Computed values

bcc Mo(100) with one adsorbed S atom per cell, 159 Å² surface cell by LAK + Boltzmann transport (remark: the same calculation in r2SCAN missed its lab check; the bare face reconstructs in this cell) -> diffuseness 1 - p of electron scattering (share of drift momentum lost, 0 if specular) 0.721, added resistivity times thickness per surface of a thick film 9.70 μΩ cm nm, diffuse-scattering cross-section per defect 14.0 Å², rise in resistivity times thickness over the clean surface's, scaled to one defect per nm² 1.88 μΩ cm nm
single H adsorbate per surface cell on the (010) surface of MnP-type PtSi, surface cell area 134 Å² by r2SCAN + Boltzmann transport (remark: this method missed its lab check on pure metals) -> diffuseness 1 - p of electron scattering (share of drift momentum lost, 0 if specular) 0.552, added resistivity times thickness per surface of a thick film (averaged over current directions) 16.06 μΩ cm nm, added resistivity times thickness per surface of a thick film (current along [100]) 17.15 μΩ cm nm, added resistivity times thickness per surface of a thick film (current along [001]) 14.94 μΩ cm nm, diffuse-scattering cross-section per defect 32.8 Å², rise in resistivity times thickness over the clean surface's, scaled to one defect per nm² 9.54 μΩ cm nm
O/RuAl(110), CsCl-type substrate, O coverage of 8.0 atoms/nm² after random deposition and anneal, arithmetic mean, n = 2 samples, simulation cell 101 Å² in area by r2SCAN + Boltzmann transport (remark: this method missed its lab check on pure metals) -> diffuseness 1 - p of electron scattering (share of drift momentum lost, 0 if specular) 0.751, added resistivity times thickness per surface of a thick film (averaged over current directions) 8.19 μΩ cm nm, added resistivity times thickness per surface of a thick film (current along [001]) 4.43 μΩ cm nm, added resistivity times thickness per surface of a thick film (current along [1-10]) 11.94 μΩ cm nm
fcc Ir(111) roughened by a two-layer-high mound of about one monolayer of its own atoms, surface cell area 102 Å² by PBEsol+SOC + Boltzmann transport (remark: the same calculation in r2SCAN missed its lab check) -> diffuseness 1 - p of electron scattering (share of drift momentum lost, 0 if specular) 0.881, added resistivity times thickness per surface of a thick film 5.49 μΩ cm nm
C54 TiSi2(100) with a flat, clean surface, primitive surface cell, with a the shortest axis and c the longest by PBEsol + Boltzmann transport (remark: the same calculation in r2SCAN missed its lab check on pure metals) -> diffuseness 1 - p of electron scattering (share of drift momentum lost, 0 if specular) 0.429, added resistivity times thickness per surface of a thick film (averaged over current directions) 11.27 μΩ cm nm, added resistivity times thickness per surface of a thick film (current along [010]) 10.55 μΩ cm nm, added resistivity times thickness per surface of a thick film (current along [001]) 12.00 μΩ cm nm, diffuseness 1 - p of electron scattering (share of drift momentum lost, 0 if specular) (before relaxation) 0.385, added resistivity times thickness per surface of a thick film (if it were fully diffuse) 26.27 μΩ cm nm
single O adsorbate per surface cell on the (110) surface of CsCl-type NiAl, surface cell area 93 Å² by PBEsol + Boltzmann transport (remark: the same calculation in r2SCAN missed its lab check on pure metals) -> diffuseness 1 - p of electron scattering (share of drift momentum lost, 0 if specular) 0.495, added resistivity times thickness per surface of a thick film (averaged over current directions) 6.81 μΩ cm nm, added resistivity times thickness per surface of a thick film (current along [001]) 5.21 μΩ cm nm, added resistivity times thickness per surface of a thick film (current along [1-10]) 8.42 μΩ cm nm, diffuse-scattering cross-section per defect 28.1 Å², rise in resistivity times thickness over the clean surface's, scaled to one defect per nm² 3.87 μΩ cm nm
pristine Al-terminated (001) surface of Os2Al3-type Ru2Al3, cleaved so that the top layer lies 1.51 Å above the next layer, (Ru), 1×1 cell by LAK + Boltzmann transport (remark: the same calculation in r2SCAN missed its lab check on pure metals) -> diffuseness 1 - p of electron scattering (share of drift momentum lost, 0 if specular) 0.004, added resistivity times thickness per surface of a thick film 0.07 μΩ cm nm, diffuseness 1 - p of electron scattering (share of drift momentum lost, 0 if specular) (before relaxation) 0.003, added resistivity times thickness per surface of a thick film (if it were fully diffuse) 17.52 μΩ cm nm
Al-terminated Os2Al3-type Os2Al3(001) with a flat, clean surface, cleaved so that the top layer lies 1.26 Å above the next layer, (Os), 1×1 cell by LAK + Boltzmann transport (remark: the same calculation in r2SCAN missed its lab check on pure metals) -> diffuseness 1 - p of electron scattering (share of drift momentum lost, 0 if specular) 0.008, added resistivity times thickness per surface of a thick film 0.09 μΩ cm nm, diffuseness 1 - p of electron scattering (share of drift momentum lost, 0 if specular) (before relaxation) 0.003, added resistivity times thickness per surface of a thick film (if it were fully diffuse) 11.24 μΩ cm nm
Al-terminated θ-CuAl2(100) with a flat, clean surface, cut with its top layer 1.09 Å above the next (Al) layer, primitive surface cell by PBEsol + Boltzmann transport (remark: the same calculation in r2SCAN missed its lab check on pure metals; the bare face reconstructs in a wider cell) -> diffuseness 1 - p of electron scattering (share of drift momentum lost, 0 if specular) 0.343, added resistivity times thickness per surface of a thick film (averaged over current directions) 4.85 μΩ cm nm, added resistivity times thickness per surface of a thick film (current along [001]) 3.47 μΩ cm nm, added resistivity times thickness per surface of a thick film (current along [010]) 6.22 μΩ cm nm, diffuseness 1 - p of electron scattering (share of drift momentum lost, 0 if specular) (before relaxation) 0.372, added resistivity times thickness per surface of a thick film (if it were fully diffuse) 14.14 μΩ cm nm
zirconium-terminated P6/mmm Zr4Al3(10-10) with an atomically flat, uncontaminated surface, cleaved so that the top layer lies 0.79 Å above the next layer, (Al), 1×1 cell by PBEsol + Boltzmann transport (remark: the same calculation in r2SCAN missed its lab check on pure metals) -> diffuseness 1 - p of electron scattering (share of drift momentum lost, 0 if specular) 0.161, added resistivity times thickness per surface of a thick film (averaged over current directions) 4.05 μΩ cm nm, added resistivity times thickness per surface of a thick film (current along [0001]) 0.88 μΩ cm nm, added resistivity times thickness per surface of a thick film (current along [1-210]) 7.22 μΩ cm nm, diffuseness 1 - p of electron scattering (share of drift momentum lost, 0 if specular) (before relaxation) 0.149, added resistivity times thickness per surface of a thick film (if it were fully diffuse) 25.08 μΩ cm nm
Ti adatom on fcc Cu(110), one per surface cell, surface cell area 108 Å² by r2SCAN + Boltzmann transport (remark: this method missed its lab check; a lower electronic state was found but not used) -> diffuseness 1 - p of electron scattering (share of drift momentum lost, 0 if specular) 0.481, added resistivity times thickness per surface of a thick film (averaged over current directions) 6.33 μΩ cm nm, added resistivity times thickness per surface of a thick film (current along [1-10]) 5.03 μΩ cm nm, added resistivity times thickness per surface of a thick film (current along [001]) 7.63 μΩ cm nm, diffuse-scattering cross-section per defect 40.3 Å², rise in resistivity times thickness over the clean surface's, scaled to one defect per nm² 5.30 μΩ cm nm
CsCl-type IrAl(110) under a thin melt-quenched SiO2 layer deposited with about 4 extra O atoms per nm², layer areal density 41 atoms/nm², average of 2 samples, 101 Å² in-plane cell by PBEsol + Boltzmann transport (remark: the same calculation in r2SCAN missed its lab check on pure metals; a learned potential made the layer; a wider cell would probably scatter more) -> diffuseness 1 - p of electron scattering (share of drift momentum lost, 0 if specular) 0.468, added resistivity times thickness per surface of a thick film (averaged over current directions) 19.10 μΩ cm nm, added resistivity times thickness per surface of a thick film (current along [001]) 14.15 μΩ cm nm, added resistivity times thickness per surface of a thick film (current along [1-10]) 23.87 μΩ cm nm